Simulation summary

Pd2NiSn4 (space group R-3m) by PBEsol (remark: without LO-TO splitting) -> maximum zone-center phonon frequency (no LO-TO splitting) 243 1/cm